DFT results

r2SCAN meta-GGA predicts that trigonal RbPtO6I in P312, No. 149 (biaxially strained by +1.6% in the (11-20) plane, cell otherwise fixed) has a static dielectric constant of 7.1. SevenNet-0 (machine-learned potential) predicts that tetragonal Zr2AuCd in P4mm, No. 99 has a shear modulus (Hill average) of 21.12 GPa, a Young's modulus (Hill average) of 58.99 GPa, an elastic constant C11 of 103.8 GPa, an elastic constant C12 of 82.27 GPa, an elastic constant C13 of 89.90 GPa and an elastic constant C33 of 142.0 GPa. r2SCAN meta-GGA predicts that monoclinic GaB3P4 in Cm, No. 8 has a mean distance from B to its 4 nearest neighbours of 2.025 Å and a mean distance from Ga to its 4 nearest neighbours of 2.221 Å. HSE12 gives trigonal Nb3Ta2Mo4 in P-3m1, No. 164 (remark: doubtful) a density of states within about 0.2 eV of the Fermi level of 0.617 states/eV per atom. HSE06 hybrid DFT gives trigonal GaB2NP2 in P3m1, No. 156 (fixed GaB2NAs2 cell) a computed smallest direct gap of 1.502 eV. HSE06 hybrid DFT gives monoclinic Ge5SSeTe3 in Cm, No. 8 (biaxially strained by +2% in the (001) plane, cell otherwise fixed) a lowest optical phonon at the zone centre (negative if imaginary) of 29.61 cm⁻¹. DD-r²SCANH predicts that monoclinic C2F6S in P21/m, No. 11 (under 4 GPa) has a computed smallest direct gap of 9.677 eV. HSE06 hybrid DFT predicts that hexagonal Zn5Si in P-62m, No. 189 (fixed Cu5Si cell) has a computed band gap of 0.00 eV. HSE06 hybrid DFT gives tetragonal Hf3FeRh2 in P4/mmm, No. 123 (remark: doubtful: the cell isn't fully relaxed) a computed band gap of 0.00 eV. r2SCAN meta-GGA predicts that cubic Sr2CdH6 in Fm-3m, No. 225 has a formation energy of -0.31 eV/atom. rVV10 gives rhombohedral LaClBrI in R3m, No. 160 an elastic constant C13 of 12.05 GPa, an elastic constant C33 of 20.57 GPa, an elastic constant C44 of 8.73 GPa and a Poisson's ratio (Hill average) of 0.422. MACE-MPA-0 (machine-learned potential) gives orthorhombic W2VSi2Ge in Cmmm, No. 65 a volume of 14.5 Å³/atom.